Computed values

| formula | case | functional | remark | result |
|---|---|---|---|---|
| Zr-substituted anatase TiO2 (1 Zr on Ti sites per 8 formula units) | (001) film at -2% biaxial strain, space group P2, the ideal anatase cell's axes a ≤ b, single domain at 0 K and fixed strain | LDA | the same calculation in r2SCAN+rVV10 missed its lab check; its symmetry isn't settled | orientationally averaged static dielectric constant 33.5; out-of-plane static dielectric constant 24.8; a-axis static dielectric constant 37.8; static dielectric constant along b 37.8; static permittivity εc 24.8 |
| t-phase HfO2 (space group P42/nmc) with 37.5 cation% Ce | stress-free, one quasi-random Hf20Ce12O64 cell | GGA-PBEsol | the same calculation in r2SCAN+rVV10 missed its lab check; the tetragonal cell is distorted, and is tetragonal only on average | direction-averaged clamped-strain static permittivity 32.2; smallest principal value of εr^S (static) 26.7; second-largest principal static permittivity at constant strain 34.6; largest eigenvalue of the static dielectric tensor at fixed strain 35.3 |
| polar orthorhombic Hf0.5Zr0.5O2 with Ce substituting for 6.25% of the cations | (111) film at -1% biaxial strain, one quasi-random Hf15Zr15Ce2O64 cell | LDA | not checked against measurements | direction-averaged clamped-strain static permittivity 23.5; static relative permittivity εr along the film normal at constant strain 24.2; one third of the trace of the optical dielectric tensor 5.50; εa at fixed strain (static, long axis) 20.6; ε22^S (static) 25.4; static dielectric constant parallel to the polarization axis c at constant strain 24.5 |
| anatase-phase TiO2 in which 2 In and 2 Sb replace Ti atoms in a cell of 8 formula units | lowest arrangement found, stress-free, space group P2221, the ideal anatase cell's axes a ≤ b, single domain at 0 K and fixed strain | r2SCAN+rVV10 with PBEsol's Born charges and ε∞ | this method missed its lab check | orientationally averaged static dielectric constant 19.3; a-axis static dielectric constant 20.2; static dielectric constant along b 20.2; static permittivity εc 17.3 |
| SrTiO3 (perovskite, 8 f.u. cell, 1 Y in place of Sr, 1 Al in place of Ti) | one quasi-random cell, stress-free, space group P1, pseudocubic axes a ≤ b ≤ c, single domain at 0 K and fixed strain | LDA | the same calculation in r2SCAN+rVV10 missed its lab check; the cell is polar, so this may be a frozen ferroelectric's response; omits the quantum motion that keeps real SrTiO3 non-polar | orientationally averaged static dielectric constant 112; a-axis static dielectric constant 146; static dielectric constant along b 100; static permittivity εc 91.1 |
| P42/nmc-phase Hf0.5Zr0.5O2 whose cation sites are 3.12% Ca and whose O sites are 1.56% vacant, the vacancies compensating the dopant | stress-free, one quasi-random Zr16Hf15CaO63 cell | r²SCAN | the same calculation in r2SCAN+rVV10 missed its lab check | direction-averaged clamped-strain static permittivity 63.1; smallest principal value of εr^S (static) 19.7; second-largest principal static permittivity at constant strain 76.2; largest eigenvalue of the static dielectric tensor at fixed strain 93.5 |
| HfO2:Gd (6.25 cat%) in the monoclinic P21/c phase with compensating V_O on 1.56% of sites | clamped to the polar phase's (001) plane at +1% biaxial strain, in its own lowest orientation, one quasi-random Hf30Gd2O63 cell | LDA | not checked against measurements | direction-averaged clamped-strain static permittivity 17.7; static permittivity normal to the film at fixed strain, with its long axis along the film's normal and its twofold axis in the film's plane 14.9; one third of the trace of the optical dielectric tensor 4.93; smallest principal value of εr^S (static) 14.6; second-largest principal static permittivity at constant strain 18.9; largest eigenvalue of the static dielectric tensor at fixed strain 19.6 |
| monoclinic (P21/c) ZrO2 | clamped to the polar phase's (001) plane at -2% biaxial strain, in its own lowest orientation | r²SCAN | not checked against measurements | direction-averaged clamped-strain static permittivity 19.1; static permittivity normal to the film at fixed strain, with its long axis along the film's normal and its twofold axis in the film's plane 16.2; one third of the trace of the optical dielectric tensor 4.89; smallest principal value of εr^S (static) 15.9; second-largest principal static permittivity at constant strain 20.3; largest eigenvalue of the static dielectric tensor at fixed strain 21.2 |